Co diffusion along the Σ7 (0001) twist grain boundary in hcp Ru by DFT (r2SCAN) (remark: this method missed its lab check) -> substitutional cobalt energy relative to the most stable cobalt state there 0.00 eV, energy difference between the substitutional Co–vacancy pair on Ru sites and the most stable state of Co there 1.85 eV